UPt2Sn (space group P63/mmc), Ga substituting for Sn, 1 in 8 by optB86b-vdW+SOC -> density of states within about 0.4 eV of the Fermi level 1.603 states/eV per atom, net spin moment of the cell 6.299 μB, largest spin moment on one atom 0.888 μB, largest orbital moment on one atom, in size 0.945 μB
Ag₄Cu (space group #12), neutral nitrogen at an interstitial site, simulation box of 30 atoms by HSE06 -> density of states within about 0.4 eV of the Fermi level 0.215 states/eV per atom
CaCd₂SbBr₃ (space group #123) by LDA -> density of states within about 0.4 eV of the Fermi level 0.247 states/eV per atom
Y₅Rh₂Pd (space group #69), neutral palladium-on-rhodium antisite defect, simulation box of 32 atoms by MVS -> density of states within about 0.4 eV of the Fermi level 0.822 states/eV per atom
PdPt3Ge2 (space group Pmc21), neutral Pd-on-Ge antisite (next to 4 Pd and 5 Pt), 24-atom cell by HSEsol -> density of states within about 0.4 eV of the Fermi level 0.318 states/eV per atom
Li₂WF₆ (space group #162), neutral oxygen at an interstitial site, simulation box of 27 atoms by r²SCAN+rVV10 -> density of states within about 0.4 eV of the Fermi level 0.573 states/eV per atom
A15 Cr₃Rh (space group #223) by r2SCAN -> density of states within about 0.4 eV of the Fermi level 1.396 states/eV per atom
CaHf3N4 (space group P63/mmc), neutral Ca vacancy, 48-atom cell by MS-B86bl -> density of states within about 0.4 eV of the Fermi level 0.204 states/eV per atom
TiIrCo4 (space group F-43m), Cu substituting for Co, 1 in 16 by HSE06 -> density of states within about 0.4 eV of the Fermi level 0.384 states/eV per atom, spin polarisation near the Fermi level -2.85 %, net spin moment of the cell 32.91 μB, largest spin moment on one atom 2.249 μB
NbIrCu4 (space group F-43m) by HISS (remark: doubtful: the average over energy may be far from the value at the Fermi level itself, and can even change the other way) -> density of states within about 0.4 eV of the Fermi level 0.119 states/eV per atom
TiSn3S7Te (space group P3m1), As substituting for S (site 2 of 7), 1 in 21 by HSE06+D3(BJ) -> density of states within about 0.4 eV of the Fermi level 0.192 states/eV per atom
LaYIr2P2O2 (space group P4mm), S substituting for P (site 1 of 2), 1 in 8 by PBEsol -> density of states within about 0.4 eV of the Fermi level 0.285 states/eV per atom
CuNiIrS4 (space group Imma), Al substituting for Ir, 1 in 4 by HSE06 (remark: doubtful: the average over energy may be far from the value at the Fermi level itself, and can even change the other way) -> density of states within about 0.4 eV of the Fermi level 0.166 states/eV per atom
Sc3PtAu2In3 (space group P31m), Ni substituting for Au, 1 in 6 by PBEsol -> density of states within about 0.4 eV of the Fermi level 0.513 states/eV per atom
W₂Si (space group #162) by HSE06 -> density of states within about 0.4 eV of the Fermi level 0.317 states/eV per atom
Ba₂SrIn (space group #99) by r2SCAN -> density of states within about 0.4 eV of the Fermi level 1.116 states/eV per atom